α-quartz SiO2 [P3221], N on O's site next to Zr on Si's site, in its lowest form at each charge by DD-r2SCAN (remark: depends on the cell's size; not checked against measurements) -> charge-state +2 relaxation volume, Fermi level pinned to the valence band edge 0.5 Å3, charge-state +2 relaxation volume, Fermi level pinned to the conduction band edge 41.8 Å3
In-Ga-O in the amorphous phase (In:Ga at. ratio 1:2), Ga atom (bonded to 4 O at 1.81 to 1.87 Å), defect-free, quenched sample 4 by r2SCAN meta-GGA (remark: such values missed their lab check; a learned potential made the glass) -> nuclear quadrupole coupling constant C_Q of ⁷¹Ga 18.6 MHz, asymmetry ηQ of the quadrupole coupling tensor 0.29
amorphous Ga-Zn oxide (Ga:Zn = 2:1), O atom (of those within 4 Å) whose 1s level changes most at an O vacancy (charge +2) by r2SCAN ΔSCF (remark: not checked against measurements; a learned potential made the glass; without the cell's charged background, about 0.2 eV higher per unit of positive charge; some sites include a lasting rearrangement of the glass) -> ΔEB(O 1s) relative to the O average in the defect-free film (mean of 34 sites) 0.41 eV, XPS binding-energy shift of O 1s from the oxygen average in the defect-free film (lowest value among 34 sites) -0.62 eV, Eb(O 1s, highest of 34 sites) − Eb(O 1s, defect-free film mean) 1.26 eV, O 1s XPS binding energy shift from the oxygen average of the defect-free film, mean of the 14 sites coordinated to 2 Ga and 1 Zn 0.32 eV, O 1s XPS binding energy shift from the oxygen average of the defect-free film, mean of the 3 sites coordinated to 2 Ga and 2 Zn 0.41 eV, ΔEB(O 1s) relative to the O average in the defect-free film (mean of the 9 sites coordinated to 3 Ga) 0.76 eV
splitting of the silicon model compound SiH2(SiH3)-SiH3 at the Si-Si bond by the F⁻ anion in water, no further explicit waters, etchant at 1 mol/L, associative path by ωB97M-V/SMD//B3LYP-D4 (remark: this method missed its lab check; the change with temperature is unreliable; rough, as its top isn't a saddle; with so few waters the barrier may be far off) -> Gibbs free energy of activation ΔG‡ at 80 °C for the greatest climb from the reactants or any previously reached minimum 51.1 kJ/mol, log10 of the pseudo-first-order Eyring rate constant per bond in s⁻¹ at 80 °C and 1 mol/L etchant 5.3